DFT results

formula & symmetry & case & functional & a$_{iso}$(¹⁴N) [MHz] & dipolar hyperfine coupling T of ¹⁴N (A∥ = A$_{iso}$ + 2T) [MHz] & C$_{Q}$(¹⁴N) [MHz] & asymmetry of the EFG tensor & Voronoi atomic spin population ρ [electrons] & PAW-sphere s spin population of the atom [electrons] \\
\hline
wurtzite AlN & P63mc & Hf on Al's site next to Mg on Al's site, charge -1, spin 1/2, about Cs symmetry, nucleus: N with 4 Al at 1.87 to 1.91 Å, 3.66 Å from the atom with the most spin, mean of 2 alike & HSE & 15.1 & 0.99 & -0.13 & 0.61 & 0.037 & 0.005 \\